Simulation summary

According to DFT-LDA, an In-for-vanadium substitution ($\mathrm{In_{V}}$) in 1T-vanadium(IV) sulfide (1 out of 9) has a density of electronic states g(E) within roughly 0.4 eV on either side of the Fermi level of 0.725 states/eV per atom, a net μ$_{spin}$ per cell of 0.000 μ_B and a maximum local spin moment of 0.000 μ_B.